Calculated properties

| Formula | Case | Functional | Remark | Surface energy per unit area (mean of both faces, relative to the crystal and free HF and H2O at 0 K) [J/m^2] | Excess energy over the bulk monoclinic (P21/c) polymorph and free HF and H₂O molecules at 0 K [meV per cation] | Total energy of the corresponding bulk phase relative to the bulk m-phase (P21/c) [meV per cation] | Energy change relative to the clean slab per surface charge pair added, with HF uptake and H₂O release (negative if favourable) [eV] | Vacuum level step across the film (positive-polarization side minus negative-polarization side) [eV] |
|---|---|---|---|---|---|---|---|---|
| a free-standing (111) film of 5 cation layers cut from polar orthorhombic (Pca21) Hf0.5Zr0.5O2 | polar axis c, Hf and Zr in alternate planes, with 1 × (F⁻ added on the positive face and O replaced by F on the negative face) per 45 Å² cell | LDA on r2SCAN+rVV10 geometries | not checked against measurements | 1.00 | 325.9 | 43.3 | -3.359 | 0.42 |